Crystal & Space group & Functional & Result \\
\hline
Sc5Pd4Ge6 & Immm & r2SCAN & mean net atomic charge of Sc from Bader analysis 1.58 e; mean net atomic charge of Pd from Bader analysis -0.80 e; mean net atomic charge of Ge from Bader analysis -0.78 e \\
Sc2Pd3In2 & R-3m, #166 & r2SCAN & main component Vzz of the EFG tensor at Sc 4.20 ×10²¹ V/m²; Sc quadrupolar asymmetry parameter ηQ 0.00; absolute value of eQV_zz/h at the scandium nucleus 22.3 MHz; max. NQR freq. (Sc) 4.78 MHz; main component Vzz of the EFG tensor at In -8.46 ×10²¹ V/m²; In quadrupolar asymmetry parameter ηQ 0.00 \\
AgPbF4 & I4/mcm, #140 & r2SCAN & volume per atom 15.8 Å3/atom \\
C8H28Cl8N4O2Sn & P-1, #2 & r2SCAN+rVV10 shifted to the HSE06 gap & n(0) 1.70; electronic part of the relative permittivity (εel) 2.89; n(589 nm) 1.72; long-wavelength birefringence 0.020; optical birefringence at 589 nm 0.022; Abbe number Vd 44 \\
La2ZrN2S2 & I4/mmm, #139 & r2SCAN & bulk/shear modulus ratio 1.72; longitudinal sound velocity 6.06 km/s; transverse sound velocity 3.47 km/s; Debye-averaged speed of sound 3.85 km/s; Debye temperature (ΘD) 428 K; κ_min 1.0 W/m·K \\
NbO2F (niobium dioxide fluoride) & Ima2, #46 & r2SCAN shifted to the HSE06 gap & refractive index along the a axis at 589 nm 2.05; refractive index along the b axis at 589 nm 1.88; nc(589 nm) 2.23 \\
SrAuGa & P-6m2, #187 & r2SCAN & main component Vzz of the EFG tensor at Sr -2.28 ×10²¹ V/m²; Sr quadrupolar asymmetry parameter ηQ 0.00; absolute value of eQV_zz/h at the strontium nucleus 16.8 MHz; max. NQR freq. (Sr) 2.80 MHz; main component Vzz of the EFG tensor at Ga 9.28 ×10²¹ V/m²; Ga quadrupolar asymmetry parameter ηQ 0.00 \\
Sr2BeGe2O7 & P-42_1m, #113 & r2SCAN & main component Vzz of the EFG tensor at Sr -5.87 ×10²¹ V/m²; Sr quadrupolar asymmetry parameter ηQ 0.61; absolute value of eQV_zz/h at the strontium nucleus 43.3 MHz; max. NQR freq. (Sr) 6.99 MHz; main component Vzz of the EFG tensor at Be 0.153 ×10²¹ V/m²; Be quadrupolar asymmetry parameter ηQ 0.00 \\
Fe2Pd5Cu & I4/mmm, #139 & r2SCAN & formation energy from the elements -0.14 eV/atom \\
Rb2MnP2S6 & P2_1/c, #14 & r2SCAN+rVV10 & electron DOS effective mass 4.8 mₑ; CB effective density of states at 300 K 2.6e+20 cm⁻³; energy difference from the first conduction band to the next with the same spin 0.00 eV; mh* 18 mₑ; hole density-of-states effective mass 13 mₑ; Nv at 300 K 1.1e+21 cm⁻³ \\
Ba3Pd4Ga4 & I-43m, #217 & r2SCAN & interband contribution to ε2 at 3 eV 8.8; interband contribution to ε2 at 5 eV 5.1 \\
LaZn3Al & Cmme, #67 & r2SCAN & occupation n_3p per Al atom 2.9; barycentre of the filled part of the Al 3p band referenced to the Fermi energy -2.67 eV \\
Mn2IrSi & F-43m, #216 & r2SCAN & interband contribution to ε2 at 3 eV 16; interband contribution to ε2 at 5 eV 11 \\
ZrNbSi & P4/nmm & r2SCAN & ρλ along the worst axis 25.9 ×10⁻¹⁶ Ω m² \\
β-hexaboron monoxide & - & r2SCAN & 44 component of the elastic stiffness tensor in Voigt notation 204 GPa; 55 component of the elastic stiffness tensor in Voigt notation 221 GPa; 66 component of the elastic stiffness tensor in Voigt notation 208 GPa \\
Y4Ni6Al23 & C2/m & r2SCAN & average QTAIM atomic volume of Y 15.7 Å3; average QTAIM atomic volume of Ni 28.4 Å3; average QTAIM atomic volume of Al 13.1 Å3 \\
Sc3MgHf & P2_1/m, #11 & r2SCAN & DOS at EF with SOC 1.02 per eV per atom; E_coh with spin-orbit coupling 3.91 eV/atom \\
Ta4C2SbAs & P-6m2, #187 & r2SCAN & interband contribution to ε2 at 3 eV 14; interband contribution to ε2 at 5 eV 12 \\
V3N2 & R-3c, #167 & r2SCAN & 11 component of the elastic stiffness tensor in Voigt notation 496 GPa; 12 component of the elastic stiffness tensor in Voigt notation 172 GPa; 13 component of the elastic stiffness tensor in Voigt notation 226 GPa; 33 component of the elastic stiffness tensor in Voigt notation 459 GPa; 44 component of the elastic stiffness tensor in Voigt notation 130 GPa; 14 component of the elastic stiffness tensor in Voigt notation -21.7 GPa \\
LiCaYS3 & C2/m, #12 & r2SCAN shifted to the HSE06 gap & principal index of refraction at λ = 589 nm with vibration direction 8° from c 2.37; refractive index along the b axis at 589 nm 2.41; refractive index at 589 nm nearly normal to the bc plane 2.41 \\
Ti5VSe10 & P-1 & r2SCAN & shortest Ti–Se bond length 2.51 angstrom; shortest V–Se bond length 2.58 angstrom \\
Ru2NbGa & P4/mmm & r2SCAN & volume per atom 14.7 Å3/atom \\
K2CeEr2S6 & C2/m, #12 & r2SCAN+rVV10 & shortest Er–S bond length 2.71 angstrom; shortest Ce–S bond length 2.72 angstrom; shortest K–S bond length 3.18 angstrom \\
Ti3V3Ir2 & R32, #155 & r2SCAN & DOS at EF with SOC 0.77 per eV per atom; E_coh with spin-orbit coupling 5.67 eV/atom \\
Hf4InAsN2 & P-6m2 & r2SCAN & ρλ along the worst axis 27.2 ×10⁻¹⁶ Ω m² \\
MgRh4Zn8 & I4/mmm & r2SCAN & interband contribution to ε2 at 0.5 eV 19; interband contribution to ε2 at 0.75 eV 17; interband contribution to ε2 at 1 eV 14; interband contribution to ε2 at 1.25 eV 11; interband contribution to ε2 at 1.5 eV 10; interband contribution to ε2 at 2 eV 8.0 \\
Ti3RhPdIn3 & P-6 & r2SCAN & energy width ΔE of the hyperbolic window 0.00 eV; absorptive part ε2 of the interband dielectric function averaged from 800 to 2500 nm 44 \\
pseudowollastonite-type strontium metasilicate & - & GW (G0W0 from r2SCAN) & calculated Eg (direct) 7.90 eV; QP weight at the VBM 0.80; QP renormalization factor Z_CBM 0.87; calculated energy gap including spin-orbit interaction 7.85 eV; calculated minimum direct band gap with spin-orbit coupling 7.90 eV \\
Tl3Ho2TmSe6 & C2/m & r2SCAN+rVV10 & electron DOS effective mass 2.4 mₑ; CB effective density of states at 300 K 9.5e+19 cm⁻³; gap to the next-higher conduction band 0.03 eV; mh* 0.28 mₑ; hole density-of-states effective mass 0.31 mₑ; Nv at 300 K 4.4e+18 cm⁻³ \\
LaRu2Ga2 & I4/mmm & r2SCAN & interband contribution to ε2 at 0.5 eV 45; interband contribution to ε2 at 0.75 eV 61; interband contribution to ε2 at 1 eV 52; interband contribution to ε2 at 1.25 eV 32; interband contribution to ε2 at 1.5 eV 30; interband contribution to ε2 at 2 eV 30 \\
C2H4CuN8O2 & P-1, #2 & r2SCAN+rVV10 & mean net atomic charge of Cu from Bader analysis 1.25 e; mean net atomic charge of C from Bader analysis 1.08 e; mean net atomic charge of O from Bader analysis -1.24 e; mean net atomic charge of N from Bader analysis -0.44 e; mean net atomic charge of H from Bader analysis 0.64 e \\
La4PNSe2 & P2/m, #10 & r2SCAN+rVV10 & shear modulus G 46.2 GPa; elastic modulus 117 GPa; ν 0.27; volumetric mass density 6.19 g/cm^3; modulus of hydrostatic compression 85.0 GPa; elastic anisotropy index Aᵁ 0.93 \\